First-principles data

We ran r2SCAN with half a core hole on an O atom (neighbours Ga at 1.84 Å (which has 3 O), Zn at 1.95 Å (5 O), Zn at 1.98 Å (5 O); 2.53 Å from the defect) at an O vacancy (charge 0; the missing O was bonded to 1 In, 1 Ga and 2 Zn; nearest metals Ga at 1.5 Å, Zn at 1.7 Å, In at 2.3 Å, Zn at 2.6 Å and Zn at 3.3 Å) in amorphous InGaZnO4 (remark: such values missed their lab check; a learned potential made the glass) and found that its ΔE_onset (O K-edge XAS, relative to the same atom without the defect) is -0.49 eV and its change in oxygen K-edge X-ray absorption centroid energy from that of the same atom without the defect is 0.00 eV.